Calculated properties

With RPBE, we obtain for the (100) facet of h-TiAl2 (5.9 Å film) a work function Φ of 4.09 eV.